Simulation summary

Q: What does r²SCAN give for Sc2Mn12GaGe11 (space group P-6m2)?
A: The Ga magnetic moment is -0.11 μ_B.

Q: What does r2SCAN+rVV10 give for Ba2SbSe3 (space group Immm, #71)?
A: The formation energy from the elements is -1.60 eV per atom.